DFT results

- gas-phase ion-pair formation e⁻ + Si(OH)(OMe)3 → Si(OMe)3⁺ + OH⁻ + e⁻: r2SCAN-D4//ωB97X-D3(BJ) (remark: not checked against measurements) thermochemical threshold energy at 0 K 10.22 eV
- C2/m β-Ga2O3 with 8.33% La-for-Ga substitution (3.2×10²¹ dopants per cm³), r2SCAN cell dimensions of the dopant-free crystal, periodic neutral dopants on 6-coordinate sites with O ligands, spin-orbit effects excluded: LAK on r2SCAN geometries (remark: not checked against measurements) calculated mean energy of the impurity band in the gap (above the valence band edge) 0.13 eV, calculated bottom of the impurity band in the gap (above the valence band edge) 0.07 eV, calculated top of the impurity band in the gap (above the valence band edge) 0.18 eV, filling of the impurity band in the gap 100 %, share on La of the impurity band in the gap 7 %, share on La's neighbors of the impurity band in the gap 52 %
- Sn(NMe2)4 adsorbed on bare Si(100), with buckled dimers (p(2×2)), adsorbed as the whole molecule, 0.85 per square nanometre: rev-vdW-DF2//r2SCAN+rVV10 (remark: the same calculation in r2SCAN+rVV10 missed its lab check; at best metastable, as a reacted form is lower in r2SCAN+rVV10) adsorption energy (negative if bound) -1.89 eV
- α-quartz SiO2 [P3221], interstitial N, net spin 1 μB at charge -2 and 0 μB at charge -3, in a metastable form at charge -3: HSE06 hybrid DFT (remark: one charge is never the lowest (negative U); an unsure charge correction; one vibration describes it poorly; such values missed their lab check) Huang Rhys factor (charge -2, from the geometry of charge -3) 89, effective phonon energy (charge -2, along the -2/-3 configuration coordinate) 21 meV, Huang Rhys factor (charge -3, from the geometry of charge -2) 66, effective phonon energy (charge -3, along the -2/-3 configuration coordinate) 30 meV, emission width at 0 K (hole capture at charge -3) 0.54 eV
- layer-ordered wurtzite AlN with Sc on 16.7% of cation sites, all in every second (0001) cation layer, σ = 0, Al40Sc8N48 supercell, monodomain: HSE06 hybrid DFT elastic constant C11 354 GPa, elastic constant C12 142 GPa, elastic constant C13 124 GPa, elastic constant C33 296 GPa, elastic constant C44 108 GPa
- third transition state for Si–N bond breaking in silicon nitride wet etching by aqueous NH2O⁻ (cluster model Si(NHSiH3)2F-NHSiH3), 3 further explicit waters, etchant at 1 mol/L, associative path; at this point: Si-N breaks: B3LYP-D4/C-PCM Si-N distance (bond to the leaving group) 2.667 Å, magnitude of the imaginary frequency 84 cm-1
- gas-phase DEA reaction BaI2 + e⁻ → BaI⁻ + I: B2GP-PLYP-D3(BJ)//ωB97X-D3(BJ) (remark: not checked against measurements) thermochemical threshold energy at 0 K 2.60 eV
- the reaction Ir(EtCp)(cod)* → Ir(EtCp)* + cod* on Al/Ir-terminated IrAl(110), cod: 1,5-cyclooctadiene: RPBE//rev-vdW-DF2 (remark: this method puts whole depositions too far uphill) reaction energy (each species adsorbed separately) -0.96 eV
- Nb [Im-3m, No. 229], free-standing 1.97 nm diameter [111] nanowire, longitudinal transport at 300 K, 48 atoms per period: PBEsol on rescaled r2SCAN geometries (remark: not checked against measurements; the k-mesh may miscount a channel) ballistic conductance 32.7 G₀, ballistic conductance per cross-sectional area 0.848 ×10¹⁵ S/m², ratio to the bulk's ballistic conductance per area 0.442, ratio to the bulk's conductivity (at the same constant relaxation time) 0.250
- 4H-SiC, diffusion of interstitial O, path: the lowest for long-range travel within one plane, charge 0: GGA-PBEsol (remark: a rival form or path lies close; not checked against measurements) migration volume (positive if pressure raises the barrier) 0.3 Å³, slope of the migration barrier with tensile biaxial strain in the (001) plane -290 meV/%, slope of the migration barrier with tensile strain under uniaxial stress along [100] (minimum over orientations) -132 meV/%, slope of the migration barrier with tensile strain under uniaxial stress along [100] (maximum over orientations) -104 meV/%
- bare m-HfO2(-111) surface, C atom (in C5H7O2; bonded to O and 2 C; one of 2 alike) of reacted acetylacetone (enol) (split into C5H7O2 (on Hf) and H (on O)), adsorbed at a surface density of 0.76 × 10¹⁴ per cm²: r2SCAN on r2SCAN+rVV10 geometries (remark: other products may be lower) Bader charge of C (ground state) 0.75 e, range of the initial-state C 1s shifts over the like atoms (highest less lowest) 0.09 eV
- single Ru adatom on suspended graphene containing a H-passivated divacancy, one H on each of its 4 edge atoms: rev-vdW-DF2 on r2SCAN+rVV10 geometries (remark: not checked against measurements; a trap on the path costs more to leave; leaving the opening costs more) barrier to pass through the sheet from where it lands 0.09 eV
- β-Si3N4(0001) surface with 6.0 NH2 and 6.0 NH groups per nm², Cl atom (in Cl5Si2; bonded to Si; one of 5 alike) of the adsorbed product of the step N-H* + Si2Cl6 → N-Si(SiCl3)Cl2* + HCl (SiCl3 = trichlorosilyl), adsorbed at a surface density of 0.67 × 10¹⁴ per cm²: PBEsol ΔSCF on r2SCAN+rVV10 geometries (remark: not checked against measurements; the product may have lower forms) core-level Cl 2p3/2 binding-energy shift (relative to Cl bonded to Si in gaseous Si2Cl6) -1.75 eV
- the reaction Ni(Me-amd)2(g) + 2 SiH3N(CH3)2(g) → NiSi2(s) + 2 CH3NC(CH3)NCH2(g) + 2 CH3NCH2(g) + 5 H2(g), Me-amd: N,N'-dimethylacetamidinate: CCSD(T) with measured sublimation enthalpies and rev-vdW-DF2's formation energy of the solid reaction enthalpy at 298 K 2.96 eV
- single Al atom adsorbed on TiN(111) with a monolayer of NH in the positions the next N layer would occupy: r2SCAN+rVV10 (remark: this method missed its lab check on metal adatoms; an idealized termination) adsorption energy from the free atom (negative if bound) -3.515 eV
- low-density amorphous structure of InGaZnO4 at 4.75 grams per cubic centimetre, O atom (bonded to 2 In, 1 Ga and 1 Zn; 3.06 Å from the defect) at interstitial H (charge -1; as a hydroxyl; nearest metals Ga at 2.4 Å, In at 2.5 Å, In at 2.6 Å, In at 2.8 Å and Ga at 3.0 Å): r2SCAN meta-GGA (remark: such values missed their lab check; a learned potential made the glass; it may ionize in a larger cell; metals trap two of the electrons, and in HSE06 such forms are almost never as stable as charge +1) quadrupole coupling C_Q of ¹⁷O 1.85 MHz, field-gradient asymmetry η 0.82
- an interstitial O2 molecule in amorphous In-Ga-Zn oxide (In:Ga:Zn = 1:1:4), at a site beside a void where it rests at charge 0 as a triplet O2 molecule, with O bonded to Zn at 2.48 Å, and O bonded to no metal, Fermi level at the conduction band minimum, against O2 gas: HSE06 (relaxed in HSE06) (remark: a learned potential made the glass; not checked against measurements, and a related check on crystals missed; without dispersion; one site in one model) formation energy (charge 0) 1.02 eV, formation energy (charge -1) 0.35 eV, formation energy (charge -2) -0.12 eV
- decomposition of surface-bound BF3 to surface-bound BF2 and fluorine adatom on Mo(321): optB88-vdW//rev-vdW-DF2 (remark: the same calculation in rev-vdW-DF2 missed its lab check) activation barrier from the adsorbed reactant 0.21 eV, energy of the transition state relative to the gas-phase reactant -0.57 eV
- gaseous SiCl3(OH), name: trichloro(hydroxy)silane: B2GP-PLYP-D3(BJ)//ωB97X-D3(BJ) (remark: not checked against measurements) vertical ionization energy 11.75 eV, adiabatic ionization energy 11.17 eV, adiabatic electron affinity 0.40 eV, anion vertical detachment energy 2.74 eV
- gas-phase ligand exchange between RhCl(PF3)2 and Si2H6 to form RhH(PF3)2 and SiH3SiH2Cl: ωB97X-D3(BJ) Rh-H distance (new bond in the first product) 1.63 Å, Rh-H Mayer bond order (new bond in the first product) 0.71, Hirshfeld charge on the Rh in the first product 0.07 e, Si-Cl distance (new bond in the second product) 2.06 Å, Si-Cl Mayer bond order (new bond in the second product) 1.11, Hirshfeld charge on the Si at the reaction site in the second product 0.25 e
- ferroelectric LiNbO3 [R3c, No. 161], substitutional Cr on the Li site: HSE06 hybrid DFT distance from the Cr atom to its nearest neighbour, O (charge +5) 1.66 Å, displacement of the Cr atom from the lattice site (charge +5) 0.09 Å, distance from the Cr atom to its nearest neighbour, O (charge +4) 1.63 Å, displacement of the Cr atom from the lattice site (charge +4) 0.16 Å, distance from the Cr atom to its nearest neighbour, O (charge +3) 1.80 Å, displacement of the Cr atom from the lattice site (charge +3) 0.20 Å
- e + TiCl3(O2CH) → Cl + TiCl2(O2CH)+ + 2e (dissociative ionization, gas phase): PBE0-D3(BJ)//ωB97X-D3(BJ) (remark: not checked against measurements) thermochemical threshold energy at 0 K 11.48 eV
- gas-phase reaction ZrBr4 + H2O → ZrBr3(OH) + HBr: transition-state theory on PBE0-D3(BJ) (remark: not checked against measurements; the saddle lies below the separated products; the barrier from the reactants' complex may be much higher) log10 of the rate per molecule in s⁻¹ under 100 Pa of the co-reactant (200 °C) 1.1, log10 of the rate per molecule in s⁻¹ under 100 Pa of the co-reactant (300 °C) 1.6, log10 of the rate per molecule in s⁻¹ under 100 Pa of the co-reactant (400 °C) 1.9
- rutile phase of TiO2, (110) film clamped to the lattice of MoO2, space group Imma, the ideal rutile cell's axes a ≤ b: GGA-PBEsol (remark: not checked against measurements) lattice constant a 4.746 Å, lattice constant b 4.746 Å, lattice constant c 2.773 Å, volume per formula unit 31.21 Å³, largest deviation of a cell angle from 90° 2.4 degrees
- amorphous mixed oxide of indium, gallium and zinc in the atomic proportions 1:1:2, O atom (bonded to 1 In and 2 Zn; 3.68 Å from the defect) at an O vacancy (charge +2; the missing O was bonded to 1 Ga and 2 Zn; nearest metals Zn at 2.4 Å, Zn at 2.5 Å, Ga at 3.0 Å, Zn at 3.6 Å and Zn at 3.6 Å): r2SCAN meta-GGA (remark: not checked against measurements; a learned potential made the glass; without the cell's charged background, about 0.2 eV higher per unit of positive charge; with the core hole its sign may differ) initial-state O 1s binding-energy shift (relative to its element's mean in the defect-free film) -0.46 eV, initial-state O 1s binding-energy shift (relative to the same atom without the defect) 0.01 eV
- single Cu atom adsorbed on clean MgO(100): GGA-PBEsol (remark: the same calculation in r2SCAN+rVV10 missed its lab check on metal adatoms) adsorption energy from the free atom (negative if bound) -1.227 eV
- amorphous mixed oxide of indium, gallium and zinc in the atomic proportions 10:1:1, O atom (bonded to 4 In; 2.95 Å from the defect) at interstitial H (charge +1; as a hydroxyl; nearest metals In at 2.5 Å, In at 2.6 Å, In at 2.6 Å, In at 2.9 Å and In at 3.1 Å): r2SCAN meta-GGA (remark: such values missed their lab check; a learned potential made the glass) quadrupole coupling C_Q of ¹⁷O -2.38 MHz, field-gradient asymmetry η 0.68
- Ca-doped antipolar orthorhombic Pbca HfO2 with 3.12% Ca on the cation sites and 1.56% charge-compensating O vacancies on the O sites, coherent with the (001) plane of the polar phase at -1% biaxial strain, in its own most stable orientation, one SQS supercell (Hf31CaO63): DFT-LDA (remark: not checked against measurements) shortest edge of the pseudocubic cell 4.931 Å, middle edge of the pseudocubic cell 5.048 Å, longest edge of the pseudocubic cell 5.133 Å
- GaAs(110), with one OH on each top Ga and one H on each top As, etch step *Ga + *AsH2 + HCl(g) → *Ga-Cl + AsH3(g) (HCl turning AsH2 into AsH3; once the site has reacted with 1 HCl), 1.35 nm² supercell: RPBE//r2SCAN+rVV10 (remark: not checked against measurements; a barrierless path may exist; a higher saddle may lie on the way; a lower path may exist; a surface atom is also pulled from its site; the saddle covers only a later part of the step; the surface is metastable, as it has a lower form) transition-state energy (relative to the separated reactants) 0.49 eV
- tetragonal PbTiO3 [P4mm, No. 99], substitutional In on the Ti site, μ_i = μ_i(pure element) for every species: r2SCAN with HSE06 band edges (remark: not checked against measurements) formation energy with Fermi level in mid gap 5.12 eV, most stable charge with Fermi level in mid gap -1 e
- interstitial fluorine in amorphous indium gallium oxide (In:Ga = 2:1), site where it relaxes to a fluoride ion in the -1 charge state, d(F–In) = 2.21, 2.22, 2.65 Å, E_F = E_C, μ_F = ½E(F2): DD-PBE0 (remark: a learned potential made the glass; not checked against measurements; one site in one model; includes a lasting rearrangement of the glass) formation energy (charge -1) -3.52 eV
- amorphous Ga-Zn-O with Ga:Zn = 1:1, H atom (neighbours Zn at 1.61 Å (which has 3 O), Ga at 2.03 Å (4 O); nearest O at 2.52 and 2.59 Å) at an O vacancy holding one H (charge +1; as H on metal; the missing O was bonded to 2 Ga and 1 Zn; nearest metals Zn at 1.9 Å, Ga at 2.1 Å, Ga at 2.2 Å, Ga at 3.2 Å and Zn at 3.2 Å): LAK on r2SCAN geometries (remark: such values missed their lab check, which had only other elements; a learned potential made the glass) quadrupole coupling C_Q of ²H 0.070 MHz, field-gradient asymmetry η 0.03